## gallium ruthenium oxide (GaRuO4) (Pnc2)
r²SCAN results
net magnetization: 0.0 μB/atom

## NaVTcO5 (C2/c)
r²SCAN results
calculated Eg (direct): 0.67 eV

## niobium carbide (NbC6) (R-3m)
r²SCAN results
heat of formation: 0.4 eV/atom

## BeAl2As2Te (P3m1)
r2SCAN+rVV10 results
modulus of elasticity in shear: 43 GPa
Young's modulus (Y): 108 GPa

## Al2TiTe5 (P21/m)
r2SCAN+rVV10 results
volume per atom: 32 Å³/atom

## scandium gold phosphide (Sc2Au3P4) (P21/c)
r2SCAN+rVV10 results
volume per atom: 20 Å³/atom

## Hf2TeO6 (P21/c)
r2SCAN+rVV10 results
calculated VBM–CBM gap: 3.4 eV

## Mn-Ni-Cu-Al compound MnNiCu2Al4 (R-3m)
r²SCAN results
net magnetization: 0.5 μB/atom